Computed values

Sr2Pt4Zn3In (P-4m2), Sn substituting for In, 1 in 4 / r2SCAN / substitution energy E_sub: 0.0 eV
Ni6CuGe (P-6m2), neutral Ni vacancy (site 2 of 2), 24-atom cell, from the pure elements / N12 (remark: doubtful: it includes the strain energy of another functional's geometry) / formation energy E_f: 1.4 eV
hafnium zirconium molybdenum carbide (HfZr3MoC5) (R3m, no. 160) / PBEsol+DMFT / largest long-lived d-shell local moment in the paramagnetic state: 0.131 μB / largest instantaneous d-shell moment m_inst: 1.751 μB
beryllium cadmium zinc telluride (BeCd2Zn5Te8) (R3m, no. 160), neutral Zn monovacancy (VZn) (site 5 of 5), 48-atom supercell, referenced to the pure elements / PBEsol / formation energy E_f: 2.2 eV
diuranium trinitride (U2N3) (P-3m1, no. 164), (0001) face, film 5.7 angstroms in thickness / PBEsol+SOC / ionization potential (IP): 4.0 eV
ordered Ba0.5Ca0.5Al2Se2Te2 (C222, no. 21) / r2SCAN+D3(BJ) (remark: doubtful: it includes the strain energy of another functional's geometry) / alloy formation enthalpy from the Cccm parent compounds BaAl2Se2Te2 and CaAl2Se2Te2: 2.509 meV per atom
BiBrPo (P3m1, no. 156), 2D form, 2-layer / LDA (remark: doubtful) / electron affinity (EA): 4.3 eV
lanthanum bismuth sulfide (La3Bi2S) (P-3m1, no. 164), (11-20) face, film 6.7 angstroms in thickness / r2SCAN / E_vac − E_F: 3.3 eV
Mg5NiRh5P (P1), far pair / mBEEF (remark: doubtful: it includes the strain energy of another functional's geometry) / binding energy E_b of the defect pair (negative for attraction): 0.114 eV
ordered W0.75Mo0.25S0.5Se1.5 (Cm, no. 8), Nb incorporated on the W sublattice (NbW) (next to 6 Se), on 1 of 6 sublattice sites / HSE12s (remark: doubtful) / net μ_spin per cell: 0.250 μB / largest atomic spin magnetic moment: 0.114 μB
cadmium mercury zinc telluride (CdHg2Zn3Te6) (Cm, no. 8) / HSE06 / lattice constant a: 14.88 angstrom / unit-cell edge length b: 4.487 angstrom / c: 12.73 angstrom
cesium sodium lead fluoride (CsNaPbF6) (P312, no. 149) / SevenNet-0 (machine-learned potential) / incompressibility: 16 GPa
intermetallic V5Al (100) (Cmmm, no. 65), film 8.6 angstroms in thickness / r2SCAN+D3(BJ)-ATM / E_vac − E_F: 5.0 eV
Ba3Fe2O5Te (P4/mmm, no. 123), neutral O monovacancy (VO) (site 1 of 2), 33-atom simulation cell / PBEsol (remark: not the ground state) / DOS near E_F (about ±0.4 eV): 0.432 states/eV per atom / near-E_F spin polarization: -48.39 % / net μ_spin per cell: 22.95 μB / largest atomic spin magnetic moment: 3.307 μB
YZnRhGe2 (I-4m2), (100) surface, 8.0 Å film / PBEsol / E_vac − E_F: 3.8 eV
iron nickel boride (FeNi5B6) (Amm2, no. 38), neutral B monovacancy (VB) (site 2 of 4), 36-atom supercell, referenced to the pure elements / HSE06 (remark: doubtful: it includes the strain energy of another functional's geometry) / formation energy E_f: 0.4 eV
intermetallic Co2PtNi (100) (I4/mmm, no. 139), film 7.2 angstroms in thickness / MS1 / theoretical band gap: 0.0 eV
hcp barium metal (0001), film 10.7 angstroms in thickness / r2SCAN+D3(BJ) / surface energy per unit area: 0.4 J/m^2
Si4CGe3 (P-4m2), As substituting for Ge (site 1 of 2), 1 in 12 / BEEF-vdW / DOS near E_F (about ±0.4 eV): 0.143 states/eV per atom
intermetallic Ti3Ru2 (P4/mmm, no. 123), neutral Ru-on-Ti antisite defect (RuTi) (site 2 of 4), 40-atom simulation cell, Ru-rich chemical potentials / PET-OMAD-S (machine-learned potential) / formation energy E_f: -2.0 eV
NS3Se3Y8 (R-3m, no. 166), neutral S-on-Se antisite defect (SSe), 30-atom simulation cell / HSE06 / DOS near E_F (about ±0.4 eV): 0.296 states/eV per atom
Br2CaClIn (110) (Cmcm, no. 63), film 12.2 angstroms in thickness / HISS / electron affinity (EA): 2.7 eV
Ag3K2LiO8V2 (P-4, no. 81) / HSE06 / electron effective mass m*: 0.84 mₑ
intermetallic FeNi2 (P-62m, no. 189), Au incorporated on the Fe sublattice (AuFe) (site 1 of 2), on 1 of 9 sublattice sites / r2SCAN / DOS near E_F (about ±0.4 eV): 0.778 states/eV per atom / near-E_F spin polarization: -64.77 % / net μ_spin per cell: 35.73 μB / largest atomic spin magnetic moment: 3.070 μB
palladium indium fluoride (Pd2InF8) (C2/m, no. 12), neutral H at an interstitial site (H(i)), 33-atom supercell, referenced to the pure elements / HSE06 (remark: doubtful: it includes the strain energy of another functional's geometry) / formation energy E_f: -1.4 eV
intermetallic Y3Ru2Ni (P4/mmm, no. 123), neutral Y monovacancy (VY) (14-fold site), 24-atom simulation cell / PBEsol / DOS near E_F (about ±0.4 eV): 0.871 states/eV per atom
D022 niobium trialuminide, Au incorporated on the Nb sublattice (AuNb), on 1 of 9 sublattice sites / HSE06 / substitution energy E_sub: 2.6 eV
intermetallic CrGa4 (Im-3m, no. 229), neutral Ga monovacancy (VGa), 25-atom simulation cell / r2SCAN / DOS near E_F (about ±0.4 eV): 0.393 states/eV per atom
strontium lanthanum tantalum oxide (Sr2LaTaO6) (P21/c, no. 14), neutral Sr monovacancy (VSr), 40-atom simulation cell / HISS (remark: doubtful) / theoretical max. energy gap near E_F: 3.240 eV
copper nickel selenide (CuNi5Se8) (F-43m, no. 216) / LDA / DOS near E_F (about ±0.4 eV): 0.617 states/eV per atom
indium aluminum gallium phosphide (In3AlGa2P6) (Cm, no. 8) / vdW-DF-C09 / electron effective mass m*: 0.11 mₑ
IrAg2Zn8 (Immm), (001) surface, 5.7 Å film / LDA (remark: doubtful: it includes the strain energy of another functional's geometry) / surface energy per unit area: 1.5 J/m^2